compound, case, theory, remark, log_10 k(100 °C) for barrier crossing by the adsorbed reactant (k in s⁻¹), log_10 k(200 °C) for barrier crossing by the adsorbed reactant (k in s⁻¹), log_10 k(300 °C) for barrier crossing by the adsorbed reactant (k in s⁻¹), log_10 k(400 °C) for barrier crossing by the adsorbed reactant (k in s⁻¹)
α-cristobalite SiO2(101) surface with 4.9 single silanol groups/nm², "reaction O-In(NMe2)2* + H2O → O-In(NMe2)(OH)* + HNMe2 (co-reactant's ligand exchange; following O-H* + In(NMe2)3 → O-In(NMe2)2* + HNMe2; the grafted In is bonded to one O and one OH of the surface), lateral cell size 1.63 nm²", transition-state theory on RPBE//r²SCAN+rVV10, r2SCAN+rVV10 missed its lab check on barriers; a barrierless path may exist; a lower path may exist; the starting surface has a lower form, 9.9, 10.5, 11.0, 11.3